Computed values

Crystal; Symmetry; Functional; Result
Li4ZrTiO6; C2; r2SCAN meta-GGA; "field gradient Vzz (Zr) 4.52 ×10²¹ V/m²; field gradient's asymmetry (Zr) 0.19; quadrupole coupling size (Zr) 19.2 MHz; highest NQR line (Zr) 5.73 MHz; field gradient Vzz (Ti) -0.48 ×10²¹ V/m²; field gradient's asymmetry (Ti) 0.32"
orthorhombic BaI2; -; r²SCAN+rVV10; mean electron effective mass 0.57 m_e
ordered Hf0.75Zr0.125Ti0.125; Amm2; r2SCAN meta-GGA; "reflectance (450 nm) 56 %; reflectance (550 nm) 60 %; reflectance (633 nm) 57 %; reflectance (650 nm) 56 %"
Pb3Zr2TiO9; P3m1; r2SCAN meta-GGA; "electrons per atom (filled shells, Pb 6s) 1.8; band centre from the valence band top (filled shells, Pb 6s) -5.48 eV; electrons per atom (filled shells, Pb 6p) 0.9; band centre from the valence band top (filled shells, Pb 6p) -2.92 eV; electrons per atom (filled shells, Zr 4d) 1.8; band centre from the valence band top (filled shells, Zr 4d) -3.31 eV"